Computed values

formula  space group  case  method  strain component in the direction normal to (001) [%]
rutile MgF2  P42/mnm  -1% biaxial strain in the (001) plane  r2SCAN  0.650
GaAlSe2  I4/mcm  +1% biaxial strain in the (001) plane  HSE06  -0.316
tetragonal Sc$_{2}$PdSb$_{3}$ (scandium palladium antimonide)  P$\bar{4}$m2, No. 115  (001) plane strained biaxially by +0.75%  r2SCAN  -0.728
α-TeO$_{2}$  P4$_{1}$2$_{1}$2, No. 92  (001) plane strained biaxially by +2%  HSE06  -0.368
Y3ZnGa2  I4/mmm  +3% biaxial strain in the (001) plane  r2SCAN  -2.839
tetragonal PtNi$_{4}$ intermetallic  I4/m, No. 87  (001) plane strained biaxially by +1.6%  PBEsol  -2.060
tetragonal HfTiNbSn intermetallic  P4mm, No. 99  (001) plane strained biaxially by -1.6%  r2SCAN  1.583
tetragonal GdAgOSe  P4/nmm, No. 129  (001) plane strained biaxially by +3%  PBEsol  -3.449
tetragonal Hf$_{5}$Cd$_{4}$Al intermetallic  P4/mmm, No. 123  (001) plane strained biaxially by +1%  r2SCAN  -1.414
tetragonal PdCu$_{2}$Al$_{3}$ intermetallic  P4/mmm, No. 123  (001) plane strained biaxially by +1.6%  r2SCAN  -1.632
scheelite-type SmAsO$_{4}$  -  (001) plane strained biaxially by +0.8%  PBEsol  -0.720
tetragonal TaFeGa$_{5}$ intermetallic  P4/mmm, No. 123  (001) plane strained biaxially by -0.75%  r2SCAN  0.761